{"compound": "interstitial C at the Σ9 (221)[1-10] symmetric tilt grain boundary in fluorite CoSi2", "system": "0.79 solute atoms per nm²", "method": "PBEsol", "remark": "not checked against measurements", "lowest segregation energy relative to the same kind of site in bulk CoSi2 (negative if bound) [eV]": -0.82}